DFT results

r2SCAN+rVV10//rev-vdW-DF2 gives HF* + O* → OH* + F* on Mo(321) (remark: the same calculation in rev-vdW-DF2 missed its lab check) an activation barrier from the separately adsorbed reactants of 0.01 eV.
rev-vdW-DF2 gives the step in which adsorbed CH2CHCH2 and adsorbed O react to give adsorbed CH2CCH2 and adsorbed OH on Ir(211) (remark: this method missed its lab check; a much lower path may exist) an activation barrier from the separately adsorbed reactants of 2.17 eV.
rev-vdW-DF2 predicts that the step in which adsorbed CH3CH2C(C)O and adsorbed O react to give adsorbed CH3CHC(C)O and adsorbed OH on Ru(10-15) (remark: this method missed its lab check) has an activation barrier from the separately adsorbed reactants of 1.35 eV.
r2SCAN+rVV10//rev-vdW-DF2 predicts that the step in which adsorbed RhH(CO)4 and adsorbed O react to give adsorbed RhH(CO)3 and adsorbed CO2 on Rh(111) (remark: the same calculation in rev-vdW-DF2 missed its lab check; a bond is so stretched that an adsorbate may be little more than its pieces; the barrier may be far too high, as the path may not begin at the reactant's lowest pose; only an estimate, as no saddle converged; the slab's lower magnetic state isn't used) has an activation barrier from the separately adsorbed reactants of 1.51 eV.
rev-vdW-DF2 gives the reaction of adsorbed C6H6 with adsorbed O to form adsorbed cyclic CCHCHCHCHCH and adsorbed OH on W(110) (remark: this method missed its lab check) an activation barrier from the separately adsorbed reactants of 1.49 eV.